Calculated properties

At the r²SCAN+rVV10 level, Br-substituted rutile SnO$_{2}$(110) (initially bare, 7.0 O/nm² replaced, 2 Br per O) (1.29 nm² surface cell) (remark: a rebuilt layer, which a real surface needn't reach; from a provisional projection; sensitive to the slab's thickness) shows a mean ICOHP for Br-Sn pairs where the added Br binds to 1 Sn of -5.42 eV and a ⟨ICOBI⟩(Br–Sn), added Br, CN_Sn = 1 of 0.86.